Simulation summary

Formula & System & Theory & Remark & Result \\
\hline
ligand redistribution ReCl5(g) + Zn(C2H5)2(g) → Re(C2H5)Cl4(g) + Zn(C2H5)Cl(g) & - & PW6B95-D3(BJ)//ωB97X-D3(BJ) (ωB97X-V for some structures) & not checked against measurements; strong spin-orbit coupling is left out & reaction enthalpy at 298 K -117.8 kJ/mol \\
gas-phase ligand exchange Ni(CH2CHCH2)Cp + SiF4 → NiCpF + SiF3CH2CHCH2 & - & r2SCAN-D4//ωB97X-D3(BJ) & not checked against measurements & reaction enthalpy at 298 K 160.3 kJ/mol \\
protolysis AlH(CH3)2 + (CH3)3CNH2 → AlH((CH3)3CNH)(CH3) + CH4 (gas phase) & - & ωB97M-V//ωB97X-D3(BJ) & - & reaction enthalpy at 298 K -99.3 kJ/mol; Gibbs energy of reaction at 100 °C and 1 bar -82.4 kJ/mol; Gibbs energy of reaction at 200 °C and 1 bar -77.8 kJ/mol; Gibbs energy of reaction at 300 °C and 1 bar -73.1 kJ/mol; Gibbs energy of reaction at 400 °C and 1 bar -68.4 kJ/mol \\
gas-phase abstraction channel Ni(tmeda)Cl2 + NH2 → Ni(CH3N(CH3)CH2CHN(CH3)CH3)Cl2 + NH3 & tmeda: tetramethylethylenediamine & r2SCAN-D4//ωB97X-D3(BJ) & the same calculation in ωB97M-V missed its lab check on transition metals' reaction enthalpies; spin-contaminated & reaction enthalpy at 298 K -102.4 kJ/mol \\
gas-phase abstraction TiCpCl3 + GeH3 → TiCpCl2 + GeH3Cl & - & r2SCAN-D4//ωB97X-D3(BJ) & the same calculation in ωB97M-V missed its lab check on transition metals' reaction enthalpies & reaction enthalpy at 298 K -29.3 kJ/mol \\
ligand redistribution CuCl(g) + GeH4(g) → CuH(g) + GeH3Cl(g) & - & PW6B95-D3(BJ)//ωB97X-D3(BJ) & not checked against measurements & reaction enthalpy at 298 K 52.6 kJ/mol \\
gas-phase reaction Mo(CO)5 + SiH(OSiH3)3 → MoH(Si(OSiH3)3)(CO)5 & second reactant: a molecular model of a hydride; surface modeled: silica & r2SCAN-D4//ωB97X-D3(BJ) & not checked against measurements; the bond is only partly broken in the product & reaction enthalpy at 298 K -70.1 kJ/mol \\
gas-phase protolysis Pt(CH3)2(cod) + CH3CH2OH → Pt(CH3CH2O)(CH3)(cod) + CH4 & cod: 1,5-cyclooctadiene & PW6B95-D3(BJ)//ωB97X-D3(BJ) & the same calculation in ωB97M-V missed its lab check on transition metals' reaction enthalpies & reaction enthalpy at 298 K -33.7 kJ/mol \\
reaction of Rh(CH3O)2Cl with CH3OH to form Rh(CH3O)3 and HCl in the gas phase & - & ωB97M-V//ωB97X-D3(BJ) & this method missed its lab check on transition metals' reaction enthalpies & reaction enthalpy at 298 K 60.4 kJ/mol; Gibbs energy of reaction at 100 °C and 1 bar 73.0 kJ/mol; Gibbs energy of reaction at 200 °C and 1 bar 76.2 kJ/mol; Gibbs energy of reaction at 300 °C and 1 bar 79.3 kJ/mol; Gibbs energy of reaction at 400 °C and 1 bar 82.3 kJ/mol \\
the gas-phase ligand exchange Hf(CH3O)(CH3)3 + Al(CH3)3 → Hf(CH3)4 + Al(CH3O)(CH3)2 & - & PW6B95-D3(BJ)//ωB97X-D3(BJ) & not checked against measurements & reaction enthalpy at 298 K 53.1 kJ/mol \\
gas-phase abstraction Rh(MeCp)(chd) + Cl → Rh(cyclo[C(CH2)CHCHCHCH])(chd) + HCl & chd: 1,3-cyclohexadiene & PW6B95-D3(BJ)//ωB97X-D3(BJ) & the same calculation in ωB97M-V missed its lab check on transition metals' reaction enthalpies & reaction enthalpy at 298 K -55.7 kJ/mol \\
ligand redistribution TaBr5(g) + SiH(CH3)3(g) → TaHBr4(g) + SiBr(CH3)3(g) & - & CCSD(T)//ωB97X-D3(BJ) & not checked against measurements & reaction enthalpy at 298 K 4.6 kJ/mol \\
gas-phase oxidative-addition pathway from Co(CO)3 + HBr to CoHBr(CO)3 & - & r2SCAN-D4//ωB97X-D3(BJ) & the same calculation in ωB97M-V missed its lab check on transition metals' reaction enthalpies; the path may end in a higher isomer of the product & reaction enthalpy at 298 K -83.9 kJ/mol \\
gas-phase reaction Nb((CH3)3CN)(N(CH3)2)3 + SiH2Cl2 ⟶ Nb(SiH2ClNC(CH3)3)(N(CH3)2)3Cl, an addition & - & PBE0-D3(BJ)//ωB97X-D3(BJ) & not checked against measurements & reaction enthalpy at 298 K -85.6 kJ/mol \\
gas-phase oxidative-addition pathway from W(CO)5 + HBr to WHBr(CO)5 & - & PBE0-D3(BJ)//ωB97X-D3(BJ) & the same calculation in ωB97M-V missed its lab check on transition metals' reaction enthalpies; the path may end in a higher isomer of the product & reaction enthalpy at 298 K -113.4 kJ/mol \\
homogeneous gas reaction TaCl5 + GeH2 → Ta(GeH2Cl)Cl4 (bond insertion) & - & ωB97M-V//ωB97X-D3(BJ) & this method missed its lab check on transition metals' reaction enthalpies; the bond is only partly broken in the product & reaction enthalpy at 298 K -141.7 kJ/mol; Gibbs energy of reaction at 100 °C and 1 bar -83.7 kJ/mol; Gibbs energy of reaction at 200 °C and 1 bar -68.1 kJ/mol; Gibbs energy of reaction at 300 °C and 1 bar -52.7 kJ/mol; Gibbs energy of reaction at 400 °C and 1 bar -37.5 kJ/mol \\